First-principles data

Q: What does PBE give for the Al_Zn defect in ZnGePAs (R3m, no. 160) (1 in 7)?
A: The lattice constant a is 4.013 Å, the cell length c is 19.27 Å, the mean dopant-site bond length (CN = 4) is 2.428 Å and the relative change in mean atomic volume is 0.523 %.

Task: estimate the PBE result for W2MoSi6 (Fmmm, no. 69).
Answer: lattice constant a 4.561 Å, b lattice parameter 7.869 Å and cell length c 13.68 Å

Task: estimate the r²SCAN result for ZnGaAlO4 (Imma).
Answer: lattice constant a 5.765 Å, b lattice parameter 5.845 Å and cell length c 8.232 Å

Task: estimate the PBEsol result for Y substituting for Zr in HfZrO4 (Pc) (1 in 4).
Answer: lattice constant a 5.197 Å, b lattice parameter 5.189 Å, cell length c 5.301 Å, mean dopant-site bond length (CN = 7) 2.260 Å and relative change in mean atomic volume 2.364 %

Q: What does PBEsol give for AuAsTe2 (P3m1, no. 156)?
A: The lattice constant a is 4.678 Å, the cell length c is 6.444 Å, the density is 7.165 g/cc, the average nearest-neighbor distance is 2.662 Å and the min. internuclear distance is 2.631 Å.

Q: What does PBEsol give for the Fe_Zn defect (next to 2 S and 2 Se) in Mg3Zn3S2Se4 (P-4m2, no. 115) (8.33% Fe)?
A: The lattice constant a is 4.017 Å, the cell length c is 17.12 Å, the mean dopant-site bond length (CN = 4) is 2.373 Å and the relative change in mean atomic volume is -0.131 %.

Q: What does PBE give for Sc4AlInN6 (Pmmn)?
A: The lattice constant a is 4.531 Å, the b lattice parameter is 9.438 Å, the cell length c is 6.371 Å, the density is 4.944 g/cc, the average nearest-neighbor distance is 2.178 Å and the min. internuclear distance is 2.114 Å.

Task: estimate the PBEsol result for a (001) thin film of NiSi (about 11 Å thick).
Answer: lattice constant a 3.352 Å, b lattice parameter 5.117 Å, average nearest-neighbor distance 2.260 Å and out-of-plane distance between the outermost atoms 9.571 Å